Task: estimate the HSE06 on r2SCAN geometries result for 4H-SiC (P63mc) with N on 1.56% of the Si sites (7.6×10²⁰ cm⁻³) (periodic array of neutral dopants, site beside 4 C (quasi-cubic), at the undoped r2SCAN lattice, site symmetry m, no spin-orbit coupling) (remark: not checked against measurements; another form is close in energy, and other methods may prefer it; the valence band edge is ill-defined).
Answer: theoretical mean energy of the lowest minority-spin impurity band in the gap (above the valence band edge) 0.34 eV, theoretical bottom of the lowest minority-spin impurity band in the gap (above the valence band edge) 0.13 eV, theoretical top of the lowest minority-spin impurity band in the gap (above the valence band edge) 0.52 eV, filling of the lowest minority-spin impurity band in the gap 100 %, share on N of the lowest minority-spin impurity band in the gap 20 % and share on N's neighbors of the lowest minority-spin impurity band in the gap 24 %

Task: estimate the hybrid DFT (HSE06) result for freestanding 1T-PtSe₂ monolayer with one Hf adatom (remark: the same atoms are lower as another defect; such sites, shapes and spins missed their lab check).
Answer: distance from the Hf atom to its nearest neighbour, Se (charge +2) 2.45 Å, Bader charge of the Hf atom (charge +2) 2.00 e, net spin moment (charge +1) 1 μB, distance from the Hf atom to its nearest neighbour, Se (charge +1) 2.44 Å, Bader charge of the Hf atom (charge +1) 1.99 e and net spin moment (charge 0) 0.0 μB

Task: estimate the r2SCAN with HSE06 band edges result for Ca_Si in diamond cubic Si (remark: a charge may not be stable; not converged with the cell's size).
Answer: transition level above valence band (+2/+1) 0.02 eV, transition level below conduction band (+2/+1) 1.12 eV, transition level above valence band (+1/0) 0.53 eV, transition level below conduction band (+1/0) 0.61 eV, transition level above valence band (0/-1) 0.68 eV and transition level below conduction band (0/-1) 0.46 eV

Q: What does r2SCAN with HSE06 band edges give for Tiᵢ in t-HfO₂ (dopant-favourable growth limit, μ_Ti − μ_Ti(elemental) = -0.24 eV) (remark: a lower state may be missing; not checked against measurements)?
A: The formation energy with Fermi level at valence band top (charge +4) is -12.64 eV, the formation energy with Fermi level at valence band top (charge +3) is -9.16 eV, the formation energy with Fermi level at valence band top (charge +2) is -5.46 eV, the formation energy with Fermi level at valence band top (charge +1) is -1.14 eV, the formation energy with Fermi level at valence band top (charge 0) is 3.43 eV and the formation energy with Fermi level in mid gap is 0.09 eV.

Q: What does DFT (r2SCAN) give for Ru in the symmetric tilt Σ3(112)/[11̄0] GB of fcc Cu (one solute per 0.63 nm² of boundary area) (remark: only its sign was checked against measurements)?
A: The Rice-Wang change in the work of separation per solute atom (negative if embrittling) (solute at its most stable site on either fracture surface) is 0.11 eV and the change in the work of separation per area (solute at its most stable site on either fracture surface) is 0.03 J/m².

Q: What does r2SCAN+rVV10 give for (Zn, Ta) co-doped rutile TiO₂ with 2 Zn and 4 Ta on Ti sites in 12 formula units (lowest arrangement found, stress-free, space group Cmm2) (remark: not checked against measurements)?
A: The largest displacement of O from its ideal site is 0.14 Å.

Q: What does ωB97X-D3(BJ) give for gaseous La(NH2)3 (name: triamidolanthanum)?
A: The La-N distance (center to ligand) is 2.316 Å and the N-La-N angle is 120 degrees.

Q: What does a collision-limit estimate on r2SCAN-D4//PBE0-D3(BJ) with Lindemann falloff give for the gas-phase reaction cyclo[C(O)CH2CHCHCHCHCHCH] → cyclo[C(O)CHCHCHCHCHCHCH] + H (remark: not checked against measurements; a species has a lower, rearranged form)?
A: The log10 of an upper bound on the rate constant in s⁻¹ (300 °C, in 100 Pa of N2) is -13.9.